At the HSEsol level, trigonal Pt3Ag2Cu (space group P-3m1) shows a theoretical band gap of 0.0 eV. At the DFT-PBEsol level, monoclinic SnHg2TeSSe (space group P2_1) shows a theoretical band gap of 0.8 eV. At the HISS level, Br (space group I4/m) shows a theoretical band gap of 3.5 eV. At the sX-LDA level, rhombohedral Hg5Sn3Se8 (space group R-3m) shows a theoretical band gap of 0.0 eV. According to optB86b-vdW, tetragonal BaTiNiAs2 (space group I-4m2) has a theoretical band gap of 0.0 eV. According to HISS, trigonal Sc2NiGa3 (space group P3m1) has a theoretical band gap of 0.0 eV. At the SCAN level, ThCr2Si2-type LaNi2As2 (+0.75% biaxial strain in the (001) plane) shows a theoretical band gap of 0.0 eV. According to hybrid DFT (HSE06), Na2TlPO4 (space group Imm2) has a theoretical band gap of 4.7 eV.